DFT results

transition-state theory on rev-vdW-DF2//r²SCAN+rVV10 gives the reaction O-H* + Ru(EtCp)(NC4H4) → O-Ru(NC4H4)* + EtCpH (Ru(EtCp)(NC4H4) = (ethylcyclopentadienyl)(pyrrolyl)ruthenium) on OH-terminated a-MoO3 (4.1 OH/nm²) as a model for molybdenum native oxide (1.46 nm² cell, gas at 10 Pa) (remark: this method missed its lab check on sticking probabilities; one patch of a glass that a learned potential made; with estimated vibrations) a log10 of the rate constant of the reaction from the adsorbed state in s⁻¹ (250 °C) of -2.4. r²SCAN-D4//PBE0-D3(BJ) gives the gas-phase reaction Ti(OtBu)4 + SiH4 → TiH(OtBu)3 + SiH3(OtBu) (remark: not checked against measurements) a reaction enthalpy at 298 K of 82.1 kJ/mol. rev-vdW-DF2 predicts that CCHCC adsorbed on Si-terminated PtSi(011) (axes b < a < c) has a shortest bond from adsorbate C to surface Si of 1.82 Å, a shortest bond from adsorbate C to surface Pt of 2.15 Å, a longest C-C bond length within the adsorbate of 1.41 Å and a C-H bond length within the adsorbate of 1.10 Å. r²SCAN+rVV10//rev-vdW-DF2 gives CH3CCHC on Co/Si-terminated CoSi(100) (remark: the same calculation in rev-vdW-DF2 missed its lab check; the slab's lower magnetic state isn't used) a formation energy (against CH4(g) and H2(g)) of 4.52 eV. LAK ΔSCF on r²SCAN geometries predicts that a Zn atom (neighbours O at 1.93, 1.94 and 1.97 Å; H at 1.69 Å; nearest metal Zn at 2.79 Å; 1.69 Å from the defect) at an O vacancy holding one H (charge +1; as H on metal; the missing O was bonded to 1 In, 1 Ga and 1 Zn; nearest metals In at 1.7 Å, Ga at 2.1 Å, Zn at 2.2 Å, Zn at 2.8 Å and Ga at 3.0 Å) in InGaZnO4 (amorphous, quench rate = 3 K/ps) (remark: not checked against measurements; a learned potential made the glass; without the cell's charged background, about 0.2 eV higher per unit of positive charge) has a core-level Zn 2p binding-energy shift (relative to its element's mean in the defect-free film) of 0.13 eV. r²SCAN+rVV10 gives the reaction Si-O + HF → Si-F + H-O of one molecule with one Si-O bond in amorphous SiO2 network averaging 1/6 OH group per Si atom (model stoichiometry Si36O75H6) (at one 1.64 Å bond picked for a low transition state, with the attacked Si bonded to 4 O, and the leaving O to 2 Si at an angle of 120° to the bond, before the molecule comes) (remark: the glass is a bond-switching model) a Bader charge of the attacked Si of 3.26 e and a Bader charge of the leaving O of -1.63 e. DFT-r2SCAN predicts that an Ru(0001)/a-TaN/Ru(0001) sandwich with a roughly 10 Å melt-quenched TaN layer between hcp Ru electrodes (mean of 3 small samples, listed from the bottom up, close-packed rows parallel) (remark: this method missed its lab check; a learned potential made the glass) has a rigid work of separation (at the weakest rigid cut) of 4.64 J/m² and a relaxed work of separation (at the weakest rigid cut) of 2.34 J/m². HSEsol gives a substitutional S impurity at the O site in monoclinic zirconium oxide in P21/c (in its lowest form at each charge) (remark: not checked against measurements) a relaxation volume (charge +2, Fermi level at the valence band top) of 4.6 Å³, a relaxation volume (charge +2, Fermi level at the conduction band bottom) of 6.8 Å³, a slope of the formation energy with tensile biaxial strain in the (001) plane (charge +2, Fermi level at the valence band top) of -179 meV/% and a slope of the formation energy with tensile strain under uniaxial stress along [100] (charge +2, Fermi level at the valence band top) of 14 meV/%. LAK predicts that BaRhGe3 in I4mm (r2SCAN structure) has a ballistic conductance per area (across the (001) plane) of 0.406 ×10¹⁵ S/m², a ballistic conductance per area (across the (100) plane) of 0.347 ×10¹⁵ S/m², a ballistic conductance per area (across the (110) plane) of 0.338 ×10¹⁵ S/m², a ballistic conductance per area (across the (101) plane) of 0.374 ×10¹⁵ S/m² and a ballistic conductance per area (across the (111) plane) of 0.353 ×10¹⁵ S/m². DFT-r2SCAN predicts that a Ga atom (bonded to 4 O; 3.26 Å from the defect) at an O vacancy holding two H (charge +2; as one H on metal and a hydroxyl; the missing O was bonded to 3 Ga; nearest metals Ga at 1.8 Å, Ga at 1.8 Å, Ga at 2.6 Å, Ga at 3.1 Å and Ga at 3.5 Å) in a-Ga2O3 (remark: such values missed their lab check; a learned potential made the glass) has a quadrupole coupling C_Q of ⁷¹Ga of 22.3 MHz and a field-gradient asymmetry η of 0.73. ωB97M-V//ωB97X-D3(BJ) predicts that gaseous MoCl2(PMe3)⁺ (cation of: dichloro(trimethylphosphine)molybdenum) has a ground-state spin multiplicity of 4. scalar-relativistic r²SCAN gives the isolated neutral Na–Mo diatomic system (lowest electronic state found, relative to the separate atoms) (remark: not checked against measurements) an interaction energy (0.2 Å apart) of 8701.8 eV, an interaction energy (0.25 Å apart) of 5387.0 eV, an interaction energy (0.3 Å apart) of 3507.5 eV, an interaction energy (0.35 Å apart) of 2400.3 eV, an interaction energy (0.4 Å apart) of 1715.7 eV and an interaction energy (0.45 Å apart) of 1262.9 eV.